Computed values

AgZr2Sn intermetallic (space group No. 139) by GGA-PBEsol => E_f -0.39 eV/atom
Mg2ScCu intermetallic (space group No. 216) by r²SCAN => E_f -0.07 eV/atom
Sn3Se2I2 (space group No. 12) by SCAN+rVV10 (remark: doubtful: it includes the strain energy of another functional's geometry) => E_f -0.51 eV/atom
cesium barium strontium chloride (Cs2BaSrCl6) (space group No. 83) by GGA-PBEsol => E_f -2.36 eV/atom
NbRh2Al3 intermetallic (space group No. 123) by SCAN (remark: doubtful: it includes the strain energy of another functional's geometry) => E_f -1.01 eV/atom
Pb4Se3Te (space group No. 65) by LDA => E_f -0.47 eV/atom
lanthanum indium copper oxide (LaInCu2O4) (space group No. 164) by r²SCAN+rVV10 (remark: doubtful: it includes the strain energy of another functional's geometry) => E_f -1.87 eV/atom
BaRhAg2 intermetallic (space group No. 166) by MACE-MPA-0 (machine-learned potential) => E_f -0.05 eV/atom
strontium cadmium oxide (Sr2CdO3) (space group No. 71) by LDA => E_f -2.48 eV/atom
Y4O (space group Pm-3m) by MACE-MPA-0 (machine-learned potential) => E_f -1.14 eV/atom
MgCuZn intermetallic (space group No. 107) by SCAN+rVV10 => E_f -0.14 eV/atom
Zr2Hf3Ir (space group R-3m) by HSE => E_f -0.37 eV/atom
Ti2CN (space group No. 51) by GGA-PBEsol => E_f -1.28 eV/atom
CoGe (cobalt monogermanide) (space group No. 62) by PET-OMat-S (machine-learned potential) => E_f -0.21 eV/atom
Ti2RuPtGa2 intermetallic (space group No. 187) by GGA-PBEsol => E_f -0.69 eV/atom
NaLi2Zr3Rh3Sn3 (space group Imm2) by HSE => E_f -0.81 eV/atom
sodium lithium magnesium telluride (NaLiMgTe2) (space group No. 119) by SCAN+rVV10 => E_f -0.99 eV/atom
scandium palladium copper germanide (ScPdCuGe2) (space group No. 119) by r²SCAN => E_f -0.55 eV/atom
barium lanthanum oxide (Ba3La4O9) (space group No. 155) by GGA-PBEsol => E_f -3.09 eV/atom
SnHfSiGeO7 (space group No. 1) by HSE => E_f -2.41 eV/atom
CaPtAl intermetallic (space group No. 129) by HSE => E_f -1.03 eV/atom
KNaLi2Be4Sb2P2 (space group Cm) by optB88-vdW (remark: doubtful: it includes the strain energy of another functional's geometry) => E_f -0.39 eV/atom
La2Ru4SiGe3N2 (space group No. 38) by LDA (remark: doubtful: it includes the strain energy of another functional's geometry) => E_f -0.63 eV/atom
La2Ag3In (space group Cm) by r²SCAN => E_f -0.40 eV/atom